Q: What does PET-OMAD-S (machine-learned potential) give for Ag3SbS2Se2 (space group C2)?
A: The ΔEf is -0.08 eV/atom.

Task: estimate the r2SCAN meta-GGA result for BeTe (space group P42/mnm).
Answer: ΔEf -0.40 eV/atom

Q: What does HSE06 hybrid DFT give for the Ru-Au-Al compound Ru2AuAl3 (space group Cmmm, No. 65) (remark: doubtful: it includes the strain energy of another functional's geometry)?
A: The ΔEf is -0.82 eV/atom.

Task: estimate the LAK result for ruthenium phosphide (RuP4) (space group C2221, No. 20).
Answer: ΔEf -0.41 eV/atom

Task: estimate the DFT (PBEsol) result for the Ti-Ir compound TiIr2 (space group Cmmm, No. 65).
Answer: ΔEf -0.79 eV/atom

Q: What does r2SCAN+rVV10 give for the V-Ru-Co compound V6RuCo (space group Pm-3, No. 200)?
A: The ΔEf is -0.22 eV/atom.

Task: estimate the HSE06 hybrid DFT result for magnesium cadmium zinc selenide (MgCdZnSe3) (space group P3m1, No. 156).
Answer: ΔEf -1.00 eV/atom

Task: estimate the r2SCAN+SOC result for VLiNaKTe4 (space group I-4, No. 82).
Answer: ΔEf -0.77 eV/atom

Task: estimate the r2SCAN+rVV10 result for the Sc-Pd-Al-In compound Sc6Pd4AlIn (space group I4/mmm, No. 139).
Answer: ΔEf -0.79 eV/atom

Task: estimate the DFT-LDA result for BiGa2Al3As6 (space group P3m1).
Answer: ΔEf -0.26 eV/atom

Q: What does PET-MAD-S 1.6 (machine-learned potential) give for magnesium mercury zinc sulfide (MgHgZn3S5) (space group R3m, No. 160)?
A: The ΔEf is -0.97 eV/atom.

Task: estimate the DFT-LDA result for In6NP2As3 (space group P3m1) (remark: doubtful: it includes the strain energy of another functional's geometry).
Answer: ΔEf -0.09 eV/atom

Q: What does TM give for Mg2GeS4 (space group I-42m) (remark: doubtful: it includes the strain energy of another functional's geometry)?
A: The ΔEf is -1.02 eV/atom.

Q: What does DFT-LDA give for Sc4Hf2AlInC2 (space group I4/mmm) (remark: doubtful: it includes the strain energy of another functional's geometry)?
A: The ΔEf is -0.65 eV/atom.

Task: estimate the DFT (PBEsol) result for Ti2HfSSe5 (space group P3m1, No. 156) (remark: doubtful: it includes the strain energy of another functional's geometry).
Answer: ΔEf -1.24 eV/atom

Task: estimate the mBEEF result for strontium indium rhodium oxide (Sr2InRh3O8) (space group R3m, No. 160).
Answer: ΔEf -1.75 eV/atom

Task: estimate the PET-MAD-S 1.6 (machine-learned potential) result for ruthenium germanide (Ru3Ge2) (space group P-3m1, No. 164).
Answer: ΔEf 0.10 eV/atom

Q: What does HSE06 hybrid DFT give for the Hf-Pt-Ni compound Hf2PtNi (space group Amm2, No. 38) (remark: doubtful: it includes the strain energy of another functional's geometry)?
A: The ΔEf is -0.86 eV/atom.

Task: estimate the r2SCAN meta-GGA result for InGaAl4N6 (space group P3m1).
Answer: ΔEf -1.14 eV/atom

Q: What does r2SCAN+SOC give for KTlH2Cl4 (space group I422)?
A: The ΔEf is -1.14 eV/atom.

Task: estimate the RPA@r2SCAN result for the Ru-Ir-Ni-Al compound RuIrNiAl3 (space group P4mm, No. 99).
Answer: ΔEf -0.79 eV/atom

Q: What does HSE06 hybrid DFT give for Sr3CaHg8 (space group Cm)?
A: The ΔEf is -0.52 eV/atom.

Q: What does r2SCAN meta-GGA give for Cd5S2Se2Te (space group R3m, No. 160)?
A: The ΔEf is -0.62 eV/atom.

Q: What does OFR2 give for the Ca-Pd-Au compound Ca2PdAu (space group Fm-3m, No. 225)?
A: The ΔEf is -0.68 eV/atom.

Task: estimate the r2SCAN-L result for tungsten titanium molybdenum telluride (WTiMo2Te8) (space group Pmm2, No. 25) (remark: doubtful: it includes the strain energy of another functional's geometry).
Answer: ΔEf -0.31 eV/atom

Q: What does optPBE-vdW give for gallium aluminum phosphide (Ga2AlP3) (space group Cmc21, No. 36)?
A: The ΔEf is -0.52 eV/atom.

Task: estimate the r2SCAN meta-GGA result for Cd2Rb2OSe2 (space group C2/m, No. 12).
Answer: ΔEf -1.18 eV/atom

Task: estimate the DFT-LDA result for CaCo2SiGa (space group I4mm, No. 107) (remark: doubtful: it includes the strain energy of another functional's geometry).
Answer: ΔEf -0.54 eV/atom

Task: estimate the DFT (PBEsol) result for CGeSi (space group C2/m, No. 12).
Answer: ΔEf 0.36 eV/atom

Q: What does DFT (PBEsol) give for VIr (space group Pm-3m)?
A: The ΔEf is -0.21 eV/atom.

Q: What does DFT (PBEsol) give for the Y-Cu-Zn-Al compound Y3CuZn2Al3 (space group P-62m, No. 189)?
A: The ΔEf is -0.50 eV/atom.

Q: What does r2SCAN meta-GGA give for Y3SiC (space group Pm-3m, No. 221)?
A: The ΔEf is -0.62 eV/atom.